Computed values

Within r²SCAN, V3Nb3C4 in #38 is found to have an average distance from V to its 4 nearest neighbors of 2.295 Å.